Computed values

| crystal | symmetry | functional | result |
|---|---|---|---|
| elemental fluorine | No. 166 | DFT-LDA | calculated energy gap 2.73 eV |
| Ni3Te4 | R-3m | MACE-MPA-0 (machine-learned potential) | K0 56 GPa |